crystal, system, theory, remark, result
In in place of one Mo atom 4.1 Å below the Si-terminated Mo3Si(110) surface, -, rev-vdW-DF2, this method missed its lab check on pure metals, "substitution energy (In taken from gaseous InH3 minus 3/2 H2, Mo returned to solid Mo) 0.76 eV"
substitutional W at the Ta site 4.2 Å below the Si-terminated TaSi₂(10-12) surface, -, rev-vdW-DF2, this method missed its lab check on pure metals, "substitution energy (W taken from solid W, Ta returned to solid Ta) 0.60 eV"
Ti in place of one Ir atom 0.8 Å below the Si-terminated IrSi(011) surface, axes b < a < c, rev-vdW-DF2, this method missed its lab check on pure metals, "substitution energy (Ti taken from solid Ti, Ir returned to solid Ir) -0.03 eV; segregation energy (from the like site 3.5 Å deep, negative if this site is favored) 0.13 eV"
Cu on Nb's site in amorphous Ni60Nb40, mean over sites, r2SCAN meta-GGA, not checked against measurements; a learned potential made the glass; only 2 sites gave a value, substitution energy (against bulk Cu and bulk Nb) 0.69 eV
silver incorporated at one Al lattice site 1.1 Å beneath the Al₃Ta(110) surface (Al-terminated), -, rev-vdW-DF2, this method missed its lab check on pure metals, "substitution energy (Ag taken from solid Ag, Al returned to solid Al) 1.01 eV; segregation energy (from the like site 4.0 Å deep, negative if this site is favored) -0.26 eV"
oxygen replacing one host atom in the outermost plane of the rhodium (111) surface, O displaced from the lattice site after relaxation, r²SCAN+rVV10 on rescaled rev-vdW-DF2 geometries, the same calculation in rev-vdW-DF2 missed its lab check on pure metals; the slab may have a lower magnetic state, "substitution energy (O taken from gaseous H2O minus H2, Rh returned to solid Rh) 1.75 eV; segregation energy (from the like site 4.3 Å deep, negative if this site is favored) -1.97 eV"
H in place of one Si atom in the top plane of the Si-terminated NiSi2(111) surface, "H sits at the side of the vacancy, whose formation is included", RPBE on rescaled rev-vdW-DF2 geometries, "the same calculation in rev-vdW-DF2 missed its lab check on pure metals; metastable, as the impurity lies lower away from the site", "substitution energy (H taken from gaseous ½ H2, Si returned to solid Si) 0.93 eV; segregation energy (from the like site 4.6 Å deep, negative if this site is favored) -0.20 eV"
Al/Sc-terminated Al₃Sc(111) with one Al atom 4.9 Å below the surface replaced by Zr, -, RPBE on rescaled rev-vdW-DF2 geometries, the same calculation in rev-vdW-DF2 missed its lab check on pure metals, "substitution energy (Zr taken from solid Zr, Al returned to solid Al) 1.03 eV"
Ag in place of one Si atom 4.4 Å below the Si-terminated tetragonal MoSi2(112) surface, -, rev-vdW-DF2, this method missed its lab check on pure metals, "substitution energy (Ag taken from solid Ag, Si returned to solid Si) 2.92 eV"
one Hf atom filling a single Si vacancy in the top atomic layer of the Si-terminated (10-12) facet of NbSi₂, -, RPBE on rescaled rev-vdW-DF2 geometries, the same calculation in rev-vdW-DF2 missed its lab check on pure metals, "substitution energy (Hf taken from solid Hf, Si returned to solid Si) 1.18 eV; segregation energy (from the like site 4.1 Å deep, negative if this site is favored) -0.33 eV"
Ni/Si-terminated NiSi(111) with one Ni atom 4.0 Å below the surface replaced by Ge, "shortest axis b, longest axis c", r²SCAN+rVV10 on rescaled rev-vdW-DF2 geometries, the same calculation in rev-vdW-DF2 missed its lab check on pure metals, "substitution energy (Ge taken from solid Ge, Ni returned to ferromagnetic solid Ni) 3.13 eV"
Mg_W in W(110) (site depth 4.4 Å), -, RPBE on rescaled rev-vdW-DF2 geometries, the same calculation in rev-vdW-DF2 missed its lab check on pure metals, "substitution energy (Mg taken from solid Mg, W returned to solid W) 1.23 eV"
Cu in place of one Co atom in the top plane of the ferromagnetic Co(0001) surface, -, BEEF-vdW on rescaled rev-vdW-DF2 geometries, the same calculation in rev-vdW-DF2 missed its lab check on pure metals, "substitution energy (Cu taken from solid Cu, Co returned to ferromagnetic solid Co) 0.09 eV; segregation energy (from the like site 4.0 Å deep, negative if this site is favored) -0.38 eV"
F substituting for one Ni atom at a depth of 4.2 Å in Al/Ni-terminated NiAl(110), -, RPBE on rescaled rev-vdW-DF2 geometries, the same calculation in rev-vdW-DF2 missed its lab check on pure metals, "substitution energy (F taken from gaseous HF minus ½ H2, Ni returned to ferromagnetic solid Ni) 2.09 eV"
one nickel atom incorporated in MnP-type RhSi at the rhodium lattice site 0.5 Å below the (011) surface terminated by silicon, "shortest axis b, longest axis c", r²SCAN+rVV10 on rescaled rev-vdW-DF2 geometries, the same calculation in rev-vdW-DF2 missed its lab check on pure metals, "substitution energy (Ni taken from ferromagnetic solid Ni, Rh returned to solid Rh) 0.56 eV; segregation energy (from the like site 3.3 Å deep, negative if this site is favored) -0.15 eV"
Ag-doped stepped Ir(211) (one substitutional dopant in the top plane), -, BEEF-vdW on rescaled rev-vdW-DF2 geometries, the same calculation in rev-vdW-DF2 missed its lab check on pure metals, "substitution energy (Ag taken from solid Ag, Ir returned to solid Ir) -0.42 eV; segregation energy (from the like site 4.6 Å deep, negative if this site is favored) -2.06 eV"